Simulation summary

We ran r2SCAN meta-GGA on Sr2CoNbO6 [Fm-3m] (remark: doubtful) and found that its mean electron mass is 0.53 electron masses. When Pb3HgTe4 [P1] is calculated with r2SCAN meta-GGA, the mean electron mass is 0.25 electron masses. When CuV2O6 [P-1] (-2% [001] uniaxial strain) is calculated with HSE06 hybrid DFT (remark: doubtful), the mean electron mass is 2.35 electron masses. When AuCl3 [P2_1/c] is calculated with DFT-LDA, the mean electron mass is 1.79 electron masses. We ran HSE06+D3 on Zr2SnS6 [P-3m1] ((0001)-plane biaxial strain: -2.4%) and found that its mean electron mass is 0.54 electron masses. When Li6Sr4TaNbN8 [C2] is calculated with DFT (PBEsol), the mean electron mass is 0.55 electron masses. When AgAlS2 [Pna2_1] (+1.5% [001] uniaxial strain) is calculated with r2SCAN meta-GGA, the mean electron mass is 0.24 electron masses. When tetragonal CaTiO3 [I4/mcm] (-2.25% uniaxial strain along [001]) is calculated with mTASK (remark: doubtful), the mean electron mass is 0.79 electron masses.